tetragonal LuAsO4 (space group I41/amd) by DFT-PBEsol (remark: doubtful) → direction-averaged hole mass m_h (harmonic mean) 3.317 m_e